Formula	Space group	Theory	Mean atomic volume [A^3/atom]
Rb2TlAlSb2	Ibam	r²SCAN+rVV10	36